## monoclinic HfO2(001) on amorphous SiO2, O atom (bonded to 1 Si at 1.67 Å and 2 Hf at 2.10 to 2.11 Å; 2.3 Å from the defect's centre; 0.3 Å into the monoclinic HfO2 from the interface) at an O vacancy (charge +1; spin moment 1 μB; 2.6 Å into the monoclinic HfO2 from the interface) in a stack
HSE06 results
remark: one small model of the interface
ground-state intrinsic atomic orbital (IAO) charge on the oxygen atom: -0.83 e

## wurtzite AlN (space group P63mc), As_{N}, charge +3, spin 1/2, about C1 symmetry, nucleus: Al with 3 N at 1.82 to 1.85 Å and 1 As at 2.51 Å, 2.51 Å from the atom with the most spin
DD-PBE0 on HSE06 geometries results
remark: the isotropic part lacks core polarization
a_iso(²⁷Al): -3.04 MHz
axial part b of the aluminum-27 hyperfine interaction (A∥ = A_iso + 2b): 6.43 MHz

## a single Ru adatom on Co(0001) with In in a quarter of its top layer
RPBE results
remark: not checked against measurements; the adatom is metastable, as it's lower once it enters or rearranges the surface; the added element's arrangement is assumed
adatom migration barrier for hopping in the most favorable direction: 0.982 eV
exchange-mechanism migration barrier of the adatom at the surface: 1.410 eV

## hexagonal close-packed Ru, r2SCAN structure
HSE06 results
ρ₀λ product along a (constant mean free path approximation): 5.23 ×10⁻¹⁶ Ω m²
ρ₀λ product along c (constant mean free path approximation): 3.81 ×10⁻¹⁶ Ω m²
resistivity scaling figure of merit ρλ (constant-λ approximation, from orientation-averaged σ): 4.65 ×10⁻¹⁶ Ω m²

## tetragonal TiAl3 (space group I4/mmm), Li diffusing by the vacancy mechanism, on Al's site, paired with a vacancy of Al
PBEsol on r²SCAN geometries results
remark: not checked against measurements; the host rearranges differently round the pair and the lone vacancy
vacancy–solute binding energy, positive for attraction: 0.40 eV

## Si–O bond cleavage by HF in the low-k organosilicate cluster model Si(CH3)(OH)2-OH in aqueous solution, 3 further explicit waters, etchant at 1 mol/L, an alternative to the lowest path found, associative path
ωB97M-V/C-PCM//B3LYP-D4 results
remark: this method missed its lab check
overall free-energy barrier ΔG‡ (25 °C, largest climb from the reactants or any earlier minimum): 85.5 kJ/mol

## F on O's site in amorphous Ga-Zn oxide (Ga:Zn = 2:1), at an O site originally bonded to Ga at 1.89 Å, Ga at 1.93 Å, Ga at 1.96 Å, Fermi level at the conduction band minimum, against ½F2 and ½O2
r2SCAN results
remark: a learned potential made the glass; not checked against measurements; one site in one model
E^f (q = +1): -0.80 eV

## Cl replacing O in the W(110) / a-HfO2 / W(110) stack with 6.2 O atoms per nm² in excess, 1.6 Å from the electrode's outer plane at interface 1, at a site bonded to 1 Hf + 2 W, 8.8×10¹³ per cm²
PBEsol results
remark: one site in one model
ΔN_Bader of the electrode due to the defect (positive for electrons gained): 0.58
net Bader charge of the Cl atom: -0.67 e

## polar orthorhombic (Pca21) Hf0.5Zr0.5O2 with Y on 3.12% of the cation sites, Ga on 3.12% of the cation sites and compensating vacancies on 1.56% of the O sites, stress-free, one quasi-random Hf15Zr15YGaO63 cell, uniform polarization reversal with oxygen crossing the cation planes, through Pbcm
LDA results
remark: not checked against measurements
energy barrier to polarisation reversal, ΔEb: 133.6 meV per formula unit
total energy change on polarization reversal with the dopant configuration frozen: 4.6 meV per formula unit
Psp (half the switching charge along c): 67.6 μC/cm²

## gaseous MnH(CO)3, name: tricarbonylhydridomanganese
ωB97M-V//ωB97X-D3(BJ) results
remark: a ground state's spin is unsure
Mn 3d AO contribution to the ionized MO (vertical ionization): 78 %
O 2p AO contribution to the ionized MO (vertical ionization): 11 %
C 2p AO contribution to the ionized MO (vertical ionization): 10 %
rms radius of the hole orbital for vertical ionization: 1.4 Å

## methyl-terminated OSG (SiCOH) with Me/Si ≈ 0.33 (Si30C10O55H30 cell), one CO molecule, at one cell's bottleneck, in a ring of 11 Si and 11 O atoms, centred 1.73 Å from the nearest atom of the undisturbed glass, closest contact O to H 2.29 Å
r²SCAN+rVV10 results
remark: the glass is a bond-switching model
site-to-site jump distance across the barrier: 7.9 Å
largest net host-atom displacement for the hop across the barrier: 0.4 Å
single-hop migration barrier from the shallower site (coarser settings): 0.60 eV
Em of that single hop from its lower-energy site (coarser settings): 0.78 eV

## a-SiO2 surface at a coverage of 4.1 OH/nm², band of the symmetric C-H stretch of CH2 bonded to two C (mixed with the symmetric C-H stretch of CH3 bonded to O; one mode per cell) at the reacting site after the step O-H* + Si(nPr)(OMe)3 → O-Si(nPr)(OMe)2* + MeOH, 1.5 nm² cell
rev-vdW-DF2 results
remark: one small patch, and a learned potential made the glass; the product may have lower forms
avg. bond length (stretching bonds): 1.105 Å

## bare Si0.75Ge0.25(001)-2×1 surface, epitaxially strained to silicon (−1.0%), reaction GeH4(g) → GeH3* + H* (dissociative adsorption) at the two atoms of one dimer (bare Ge and bare Ge), 2.36 nm² cell
r²SCAN+rVV10 results
remark: one random arrangement of the alloy
zero-point energy correction to the activation energy from the adsorbed state: -0.05 eV
ZPE correction to the transition state energy, referenced to the separated reactants: -0.02 eV
zero-point correction to E_ads before reaction: 0.02 eV
zero-point energy correction to the reaction energy from the separated reactants to the product: 0.04 eV

## tetragonal NbAs (space group I41md), free-standing 0.59 nm thick (001) film, 4 atomic layers, unlike faces with the top one Nb-terminated, with 8.3 F atoms/nm² adsorbed in an ordered layer on the top face, 300 K, current along the more conductive in-plane <100> axis
r2SCAN results
remark: not checked against measurements; magnetic here, unlike the bulk, perhaps spuriously; functionals differ widely on its moments
ballistic conductance per width G/W at -0.2 eV relative to the Fermi level: 3.88 G₀/nm
ballistic conductance per width G/W at -0.1 eV relative to the Fermi level: 3.20 G₀/nm
ballistic conductance per width G/W at +0.1 eV relative to the Fermi level: 2.56 G₀/nm
ballistic conductance per width G/W at +0.2 eV relative to the Fermi level: 3.02 G₀/nm

## aqueous equilibrium [La(H2O)9]³⁺ + C2H4O7P2⁴⁻ ⇌ [La(C2H4O7P2)(H2O)5]⁻ + 4 H2O, ligand, in any protonation state: 1-hydroxyethane-1,1-diphosphonate
ωB97M-V/C-PCM//B3LYP-D4 with no outer waters results
remark: the same calculation in ωB97M-V/SMD missed its lab check
log K for binding at 25 °C: 45.6

## isolated neutral Sn–Bi atom pair, lowest electronic state found, spin-unrestricted
scalar-relativistic r²SCAN results
2M_S at R = 1 Å: 1
2M_S at R = 1.1 Å: 1
2M_S at R = 1.2 Å: 1
2M_S at R = 1.3 Å: 1
2M_S at R = 1.4 Å: 1
2M_S at R = 1.5 Å: 1

## low-density amorphous InGaZnO4 (4.75 g/cm³), H atom (of a hydroxyl; nearest O at 0.964 and 3.07 Å; its O has Ga at 1.87 Å (which has 4 O), In at 2.21 Å (6 O)) at interstitial H (charge +1; as a hydroxyl; nearest metals Ga at 2.4 Å, In at 2.7 Å, Ga at 3.3 Å, Zn at 3.5 Å and Ga at 3.7 Å)
LAK on r²SCAN geometries results
remark: such values missed their lab check, which had only other elements; a learned potential made the glass
nuclear quadrupole coupling constant C_Q of ²H: 0.308 MHz
ηQ: 0.08

## initially bare Cu(110), after adsorbing 8.4 Br per nm², reaction Br(g) → Br(surface), 0.72 nm² cell
rev-vdW-DF2//r²SCAN+rVV10 results
remark: r2SCAN+rVV10 missed its lab check
average ΔE of reaction over the coverage range from zero to the present coverage: -3.01 eV

## cluster of 6 In atoms on a WSe2 monolayer, unreacted with the surface
rev-vdW-DF2 results
remark: the same calculation in r2SCAN+rVV10 missed its lab check
energy of the heaped or upright form less the flat-lying form: -0.24 eV

## gaseous SiH3(SH)⁺, doublet, cation of: (sulfanyl)silane
ωB97X-D3(BJ) results
zero point energy (ZPE): 0.908 eV
lowest harmonic vibrational frequency: 150 cm⁻¹
highest harmonic vibrational frequency: 2680 cm⁻¹

## shorted metal-ferroelectric-metal structure of Pca2_1 Hf0.5Zr0.5O2(001) with O-terminated IrO2(100) as top and bottom electrodes, 8 cation planes thick, ordered alloy, rutile IrO2 strained to fit the film, abrupt single-domain model, polarization counted from cubic fluorite, polarized from bottom to top, with one O moved from the film's outermost layer into the electrode at the top interface, one per 79 Å², neutral cell, planes counted from the interface that the polarization points away from
r²SCAN+rVV10 results
remark: not checked against measurements; an electrode reconstructed; the film became distorted at an interface
mean Bader charge per cation in cation plane 1: 2.65 e
mean Bader charge per cation in cation plane 2: 2.67 e
mean Bader charge per cation in cation plane 3: 2.67 e
mean Bader charge per cation in cation plane 4: 2.67 e
mean Bader charge per cation in cation plane 5: 2.67 e
mean Bader charge per cation in cation plane 6: 2.67 e

## gas-phase reaction Ge(iPr-fmd)2 → Ge(iPr-fmd) + iPr-fmd, iPr-fmd: N,N'-diisopropylformamidinato
PBE0-D3(BJ) results
minimum Ge-N distance to the leaving ligand in the reactant: 1.948 Å
longest Ge-N bond length to the leaving ligand in the reactant: 2.551 Å
total Mayer-Wiberg bond order to the leaving ligand: 0.93
k_rel (relaxed force constant) of the bond undergoing dissociation: 186 N/m
Σq_Bader over the atoms of the leaving ligand, reactant state: -0.61 e
De to unrelaxed fragments: 342 kJ/mol

## *CHC(CH)N → *CHCCH + *N over Mo(111)
r²SCAN+rVV10//rev-vdW-DF2 results
remark: the same calculation in rev-vdW-DF2 missed its lab check
forward barrier Ea,fwd, referenced to the adsorbed reactant: 0.76 eV

## gas-phase dissociation WF5(OEt)⁻ → WF5 + OEt⁻
ωB97M-V//ωB97X-D3(BJ) results
remark: not checked against measurements
E_diss at 0 K: 4.73 eV

## bare α-Al2O3(0001), surface Al atom (bonded to 3 O, and to F of the adsorbate; 0.2 Å above the adsorbate-free surface's top heavy atom) beside intact adsorbed hexafluorobutadiene, coverage 0.73 per nm²
PBEsol ΔSCF on r²SCAN+rVV10 geometries results
remark: its lab check passed, but had no case like this
EB(Al 2p3/2) − EB(substrate Al 2p3/2): 0.41 eV

## a-In–Ga–Zn–O with cation ratio In:Ga:Zn = 2:1:2, O atom (bonded to 2 In, 1 Ga and 1 Zn at 1.87 to 2.35 Å), defect-free, quenched sample 4
HSE06 on r²SCAN geometries results
remark: such values missed their lab check; a learned potential made the glass
nuclear quadrupole coupling constant C_Q of ¹⁷O: -3.49 MHz

## surface reaction WBr2* + H* ⟶ WBr* + HBr* on the W(110) slab
harmonic transition-state theory on r²SCAN+rVV10//rev-vdW-DF2 results
remark: the same calculation in rev-vdW-DF2 missed its lab check on barriers; probably too high; only an estimate, as no saddle converged
log10 of the forward reaction rate per site in s⁻¹ at unit coverages and 200 °C: -20.3
log10 of the forward reaction rate per site in s⁻¹ at unit coverages and 300 °C: -14.1
log10 of the forward reaction rate per site in s⁻¹ at unit coverages and 400 °C: -9.7
log10 of the backward rate constant in site⁻¹ s⁻¹ at 300 °C and unit coverages: 8.2

## OH⁻-mediated Ge–Si bond scission in the SiGe model cluster GeH(GeH3)2-SiH3 in water, 3 further explicit waters, etchant at 1 mol/L, direct path with no adduct
PBE0-D3(BJ)/SMD//B3LYP-D4 results
remark: this method missed its lab check
G(reactant complex) − G(separated reactants) at 25 °C: 31.6 kJ/mol
relative free energy of the post-cleavage intermediate carrying a new group on its center (25 °C, sum of isolated reactants set to zero): 114.9 kJ/mol
Gibbs free energy change from the isolated reactants to the second transition state (hydrogen transfer) at 25 °C: 122.5 kJ/mol
G(product complex) − G(separated reactants) at 25 °C: 41.8 kJ/mol

## short-circuited metal-insulator-metal stack (metal: Cu(110), insulator: wurtzite AlN(0001)), 8 cation planes thick, fcc Cu strained to fit the film, abrupt single-domain model
r²SCAN+rVV10 results
remark: not checked against measurements
lowest eigenvalue of the in-plane strain tensor of the electrode matched to the film (tension positive): -2.1 %
maximum principal strain of the electrode matched to the film (tensile positive): 5.0 %

## SiBr3N(CH3)2 adsorbed on Si-terminated t-MoSi2(112)
detailed balance with unit sticking on rev-vdW-DF2 results
remark: this method missed its lab check on binding energies
log10(kd/s⁻¹) for desorption at 200 °C: 8.8
log10(kd/s⁻¹) for desorption at 300 °C: 10.5
log10(kd/s⁻¹) for desorption at 400 °C: 11.7

## Si(100)-(2×1) with two H atoms per dimer, one at each end, C atom (in C3H6O2; bonded to 3 H and C) of reacted EtCOOH (inserted into a surface Si-Si bond), coverage 0.85 per nm²
r²SCAN+rVV10 results
remark: other products may be lower
r(C-H): 1.09 Å
bond length d(C-C): 1.53 Å
z coordinate relative to the highest non-hydrogen atom of the slab without adsorbate: 4.0 Å

## free-standing (100) slab of tetragonal (P42/nmc) HfO2 with 3 cation layers, indexed on a 3.6 × 3.6 × 5.2 Å cell, bare
one-shot HSE06 on r²SCAN+rVV10 orbitals and geometries results
remark: not checked against measurements
E(parent bulk) − E(monoclinic P21/c bulk): 155.5 meV per cation